First-principles data

Formula  Symmetry  Case  Functional  Result  experiment
Li4CuNI2  #71  -  HSE06  lattice constant a 3.810 Å; lattice constant b 6.719 Å; lattice constant c 12.46 Å; density 3.739 g/cm³; mean distance to the nearest neighbour 2.174 Å  -
LiO  #189  uniaxial [1-100] strain of +3%  r2SCAN  lattice constant a 5.413 Å; lattice constant c 3.951 Å; density 2.325 g/cm³; mean distance to the nearest neighbour 1.770 Å; shortest distance from Li to its first shell of neighbours 1.976 Å; longest distance from Li to its first shell of neighbours 2.134 Å  unstrained LiO (P63/mmc): density = 2.26 g/cm³
IrIn6  #123  at a pressure of 4 GPa  r2SCAN  lattice constant a 4.525 Å; lattice constant c 7.763 Å; density 9.203 g/cm³; mean distance to the nearest neighbour 2.866 Å; shortest distance from In to its first shell of neighbours 2.732 Å; longest distance from In to its first shell of neighbours 3.263 Å  -
SrTiPt2Ga  I-4m2  -1.5% biaxial strain in the (001) plane  r2SCAN  lattice constant a 4.106 Å; lattice constant c 11.76 Å; density 9.972 g/cm³; mean distance to the nearest neighbour 2.710 Å; shortest distance from Ga to its first shell of neighbours 2.585 Å; longest distance from Ga to its first shell of neighbours 2.585 Å  -
BaPdZnIn  #160  -  r2SCAN  lattice constant a 4.533 Å; lattice constant c 18.13 Å; density 6.546 g/cm³; mean distance to the nearest neighbour 2.886 Å  -
RaS2  #15  -  HSE06  lattice constant a 9.501 Å; lattice constant b 4.909 Å; lattice constant c 9.333 Å; density 5.015 g/cm³; mean distance to the nearest neighbour 2.490 Å; β of the conventional cell 118.0 °  -
ScMo5  #65  -  r2SCAN  lattice constant a 4.460 Å; lattice constant b 9.674 Å; lattice constant c 4.507 Å; density 8.962 g/cm³; mean distance to the nearest neighbour 2.711 Å  -
SnHfSiGeO7  P1  -2.4% uniaxial strain along [001]  r2SCAN  lattice constant a 4.794 Å; lattice constant b 5.593 Å; lattice constant c 5.494 Å; density 5.944 g/cm³; mean distance to the nearest neighbour 1.764 Å; shortest distance from O to its first shell of neighbours 1.629 Å  -
HfTiZnIn  P4mm  -  r2SCAN  lattice constant a 2.983 Å; lattice constant c 8.233 Å; density 9.214 g/cm³; mean distance to the nearest neighbour 2.841 Å  -
Ga2AlP2Sb  #119  at a pressure of 3 GPa  r2SCAN  lattice constant a 3.977 Å; lattice constant c 16.76 Å; density 4.385 g/cm³; mean distance to the nearest neighbour 2.402 Å; shortest distance from Sb to its first shell of neighbours 2.557 Å; longest distance from Sb to its first shell of neighbours 2.557 Å  -
Mg5ZnTe6  #162  uniaxial [0001] strain of -1%  HSE06  lattice constant a 7.264 Å; lattice constant c 6.721 Å; density 5.150 g/cm³; mean distance to the nearest neighbour 2.932 Å; shortest distance from Zn to its first shell of neighbours 2.916 Å; longest distance from Zn to its first shell of neighbours 2.916 Å  -
CaTiF6  #225  -  HSE06  lattice constant a 8.265 Å; density 2.376 g/cm³; mean distance to the nearest neighbour 1.918 Å  -
BaSr2CaSe4  #10  uniaxial [100] strain of -1%  HSE06  lattice constant a 7.629 Å; lattice constant b 4.460 Å; lattice constant c 7.734 Å; density 4.471 g/cm³; mean distance to the nearest neighbour 3.107 Å; shortest distance from Sr to its first shell of neighbours 3.078 Å  -
rutile SnO2  #136  uniaxial [110] strain of +1.6%  HSE06  lattice constant a 4.798 Å; lattice constant c 3.170 Å; density 6.860 g/cm³; mean distance to the nearest neighbour 2.059 Å; shortest distance from O to its first shell of neighbours 2.053 Å; longest distance from O to its first shell of neighbours 2.092 Å  unstrained SnO2 (P42/mnm): a = 4.74 Å; unstrained SnO2 (cassiterite, P42/mnm): density = 7 g/cm³ (synthetic)
BaMgTiSe4  #125  -  r2SCAN  lattice constant a 8.260 Å; lattice constant c 6.486 Å; density 3.943 g/cm³; mean distance to the nearest neighbour 2.573 Å  -
TiFeIrIn  #216  -  r2SCAN  lattice constant a 6.179 Å; density 11.56 g/cm³; mean distance to the nearest neighbour 2.676 Å; mean distance from In to its 8 nearest neighbours 2.676 Å  -